Calculated properties

| crystal | symmetry | case | method | remark | result | observed |
|---|---|---|---|---|---|---|
| Al₃AgCo₂ | Cm, monoclinic | pressurized to 3 GPa | SCAN | - | calculated electronic band gap 0.00 eV | - |
| K₂O₆BrCl | R3m, rhombohedral | +3.6% [11̄00] uniaxial strain | PET-OMAD-S+D3(BJ) (machine-learned potential) | - | cell volume per atom 15.8 Å3/atom | - |
| PbSi₃C₂Ge₂ | Cm, monoclinic | - | LAK | doubtful: it includes the strain energy of another functional's geometry | formation energy from the elements 0.40 eV atom⁻¹ | - |
| SnGeSe₂ | - | two-dimensional structure | rev-vdW-DF2 | - | mean nearest-neighbour distance 2.617 angstrom; separation of the outermost nuclei along the surface normal 8.424 angstrom; shortest Sn–X distance (X in the first shell) 2.746 angstrom | - |
| Na2In2GeS6 | Cc | +2.25% uniaxial strain along [100] | DFT (PBE) | doubtful | directionally averaged hole effective mass (harmonic mean) 1.339 m₀ | - |
| HfVSi4 | Amm2 | at 5 GPa | DFT (PBE) | - | electronic DOS in a window of about ±0.2 eV centered on the Fermi energy 0.576 states/eV per atom | - |
| 3R-RhCuO₂ | - | +1.2% (0001) biaxial strain | PET-OMAD-S (machine-learned potential) | - | wavenumber of the lowest-lying optical phonon at the Brillouin zone centre (negative if imaginary) 123.5 1/cm | - |
| IrMgBa₂O₆ | Fm3̄m, cubic | - | DFT (PBEsol) | - | net magnetization 0.23 Bohr magnetons per atom | - |
| RuSbS | P2₁/c, monoclinic | - | revTPSS | - | calculated electronic band gap 0.99 eV | - |
| L10 PtNi | P4/mmm, tetragonal | - | WC | - | net magnetization 0.43 Bohr magnetons per atom | PtNi (disordered, Fm-3m): saturation moment per atom = 0.25 μB (disordered, vibrating sample magnetometer) |
| MgZnO2 | R-3m | +2.25% biaxial strain in the (0001) plane | DFT (PBE) | - | strain along the (0001) plane normal -1.286 % | - |
| Ti₃WC₄ | R3̄m, rhombohedral | +2% (0001) biaxial strain | DFT (PBEsol) | - | electronic DOS in a window of about ±0.2 eV centered on the Fermi energy 0.293 states/eV per atom; strain energy 14.55 meV atom⁻¹; avg. in-plane stress (+ = tension) 11.40 GPa | - |